According to GGA-PBEsol, potassium indium molybdenum oxide (KInMo₂O₈) (P3̄m1, trigonal) (in the unit cell of RbInMo₂O₈) has a calculated electronic band gap of 4.10 eV.
At the HSE level, NaInHfF6 (P312) shows a cell length a of 5.888 Å, a unit-cell edge length c of 5.737 Å, a volumetric mass density of 4.147 g/cm3, a mean nearest-neighbour (NN) spacing of 2.126 Å, a distance from indium to the closest atom in its first coordination shell of 2.839 Å and a longest In–X distance (X = first-shell neighbor) of 2.839 Å.